formula	symmetry	case	experimental value	functional	theoretical band gap [eV]
Al3 In1 P3 Sb1	Pmm2	using the GaAl3P3Sb cell parameters	-	r2SCAN	1.08
vanadium disilicide (VSi2)	Fddd	(100) in-plane biaxial strain of -1%	unstrained VSi2 (P6222): band gap = 0 eV (a metal, no gap)	r²SCAN+rVV10	0.00
Cu3 Mg2 Sc1	P4/mmm	using the Mg2ScPd3 cell parameters	-	HSE12	0.00
Be1 Mn3 Te4	Cm	-	-	HSEsol	2.64